DFT results

Within r2SCAN meta-GGA, MgSnO₂ (space group P4mm) is found to have a CBM effective mass of 1.22 mₑ.

Within GW (G0W0@PBE), YGaAl2N4 (space group P-42m) is found to have a theoretical minimum vertical band gap of 3.707 eV.